r2SCAN gives tetragonal SrAl2SnO6 (space group P4/mmm) a calculated E_g of 0.00 eV. LDA predicts that monoclinic Ge2Sb2Te3S2 (space group Cm) (fixed Sn2Sb2Te3S2 cell) has a calculated E_g of 0.00 eV.